Compound & Symmetry & Method & Electronic DOS in a window of about ±0.4 eV centered on the Fermi energy [states/eV per atom] & Spin polarisation near the Fermi level [%] & Maximum spin magnetic moment on a single atom [Bohr magnetons] \\
\hline
Os4AlGaO8 & F-43m & LDA+U & 0.682 & -10.44 & 0.453 \\